First-principles data

Task: estimate the r2SCAN+U result for Sr4NiRe2O12 (R-3m, #166).
Answer: VBM offset between the two spin channels 0.08 eV and energy of the other spin channel's band edge above the conduction band minimum 0.03 eV

Q: What does r2SCAN+U give for CoAm2(SO4)2(TeO3)2 (P-1, #2)?
A: The VBM offset between the two spin channels is 1.04 eV and the energy of the other spin channel's band edge above the conduction band minimum is 2.38 eV.

Q: What does r2SCAN+rVV10 give for K2ScNpSe4 (P2/m, #10)?
A: The VBM offset between the two spin channels is 1.60 eV and the energy of the other spin channel's band edge above the conduction band minimum is 0.17 eV.

Task: estimate the DFT (r2SCAN) result for CaCr2S4 (Imma, #74).
Answer: VBM offset between the two spin channels 0.13 eV and energy of the other spin channel's band edge above the conduction band minimum 0.13 eV

Q: What does r2SCAN+U give for CoP4O11 (P-1, #2)?
A: The VBM offset between the two spin channels is 0.47 eV and the energy of the other spin channel's band edge above the conduction band minimum is 0.82 eV.

Task: estimate the r2SCAN+U result for Y2NiCoO6 (P2_1/c, #14).
Answer: VBM offset between the two spin channels 0.48 eV and energy of the other spin channel's band edge above the conduction band minimum 0.53 eV

Task: estimate the r2SCAN+rVV10 result for BaAgPuTe3 (Cmcm, #63).
Answer: VBM offset between the two spin channels 0.62 eV and energy of the other spin channel's band edge above the conduction band minimum 0.80 eV

Q: What does r2SCAN+rVV10 give for K2CeNp2S6 (C2/m)?
A: The VBM offset between the two spin channels is 1.72 eV and the energy of the other spin channel's band edge above the conduction band minimum is 0.77 eV.

Task: estimate the r2SCAN+rVV10 result for KTlPaCl6 (P-31c).
Answer: VBM offset between the two spin channels 2.33 eV and energy of the other spin channel's band edge above the conduction band minimum 0.35 eV

Task: estimate the r2SCAN+rVV10 result for ordered Rb0.5K0.5EuBi (P4mm, #99).
Answer: VBM offset between the two spin channels 0.91 eV and energy of the other spin channel's band edge above the conduction band minimum 0.06 eV

Q: What does r2SCAN+U give for NaYbCu2F8 (I422)?
A: The VBM offset between the two spin channels is 0.76 eV and the energy of the other spin channel's band edge above the conduction band minimum is 1.61 eV.

Q: What does r2SCAN+rVV10 give for VWSe2S2 (P-6m2, #187)?
A: The VBM offset between the two spin channels is 0.04 eV and the energy of the other spin channel's band edge above the conduction band minimum is 0.38 eV.

Task: estimate the r2SCAN+U result for AcRhPuO6 (P312, #149).
Answer: VBM offset between the two spin channels 0.30 eV and energy of the other spin channel's band edge above the conduction band minimum 0.91 eV

Task: estimate the r2SCAN+U result for NiTi4(PO4)6 (R-3, #148).
Answer: VBM offset between the two spin channels 0.01 eV and energy of the other spin channel's band edge above the conduction band minimum 0.00 eV

Q: What does r2SCAN+U give for CuInGaO4 (R3m)?
A: The VBM offset between the two spin channels is 0.56 eV and the energy of the other spin channel's band edge above the conduction band minimum is 0.04 eV.

Q: What does r2SCAN+rVV10 give for K3CrPu2Se6 (C2/m, #12)?
A: The VBM offset between the two spin channels is 1.26 eV and the energy of the other spin channel's band edge above the conduction band minimum is 1.10 eV.

Q: What does r2SCAN+U give for Ba3GdFe2O9 (P3m1, #156)?
A: The VBM offset between the two spin channels is 0.71 eV and the energy of the other spin channel's band edge above the conduction band minimum is 0.20 eV.

Task: estimate the r2SCAN+U result for NaTl2NpCl6 (C2/m, #12).
Answer: VBM offset between the two spin channels 1.93 eV and energy of the other spin channel's band edge above the conduction band minimum 0.03 eV

Task: estimate the r2SCAN+U result for Cs2NaTiF6 (C2/m, #12).
Answer: VBM offset between the two spin channels 4.49 eV and energy of the other spin channel's band edge above the conduction band minimum 0.65 eV

Q: What does r2SCAN+rVV10 give for K2Np2VS6 (C2/m, #12)?
A: The VBM offset between the two spin channels is 1.63 eV and the energy of the other spin channel's band edge above the conduction band minimum is 0.87 eV.

Task: estimate the r2SCAN+U result for NaPu(PO4)2 (C2/m, #12).
Answer: VBM offset between the two spin channels 0.13 eV and energy of the other spin channel's band edge above the conduction band minimum 0.53 eV

Q: What does DFT (r2SCAN) give for Gd4VO4Se4 (C2/m, #12)?
A: The VBM offset between the two spin channels is 0.03 eV and the energy of the other spin channel's band edge above the conduction band minimum is 0.55 eV.

Q: What does DFT (r2SCAN) give for GaMo4S8 (F-43m)?
A: The VBM offset between the two spin channels is 0.09 eV and the energy of the other spin channel's band edge above the conduction band minimum is 1.03 eV.

Task: estimate the r2SCAN+U result for Cu2Ti3Nb(PO4)6 (R3, #146).
Answer: VBM offset between the two spin channels 0.14 eV and energy of the other spin channel's band edge above the conduction band minimum 0.02 eV

Q: What does r2SCAN+U give for Cs3U2Ge2O11 (P2_1/c, #14)?
A: The VBM offset between the two spin channels is 1.13 eV and the energy of the other spin channel's band edge above the conduction band minimum is 0.01 eV.

Task: estimate the r2SCAN+U result for CsTl2PuBr6 (P2_1/c, #14).
Answer: VBM offset between the two spin channels 0.58 eV and energy of the other spin channel's band edge above the conduction band minimum 1.61 eV

Task: estimate the r2SCAN+U result for CuZnNiF6 (P4_2nm, #102).
Answer: VBM offset between the two spin channels 0.38 eV and energy of the other spin channel's band edge above the conduction band minimum 1.99 eV

Task: estimate the r2SCAN+rVV10 result for C20H8CoN6S8 (P-1, #2).
Answer: VBM offset between the two spin channels 0.02 eV and energy of the other spin channel's band edge above the conduction band minimum 0.08 eV

Q: What does DFT (r2SCAN) give for GdSi3N5 (P212121)?
A: The VBM offset between the two spin channels is 0.06 eV and the energy of the other spin channel's band edge above the conduction band minimum is 0.75 eV.

Q: What does r2SCAN+U give for Cs2Cu2P6O18·8H2O (P-1, #2)?
A: The VBM offset between the two spin channels is 0.18 eV and the energy of the other spin channel's band edge above the conduction band minimum is 2.73 eV.

Q: What does r2SCAN+U give for SrFeTeO6 (P-31c, #163)?
A: The VBM offset between the two spin channels is 0.95 eV and the energy of the other spin channel's band edge above the conduction band minimum is 1.33 eV.

Q: What does r2SCAN+U give for NpSnCl6 (R-3)?
A: The VBM offset between the two spin channels is 0.16 eV and the energy of the other spin channel's band edge above the conduction band minimum is 0.82 eV.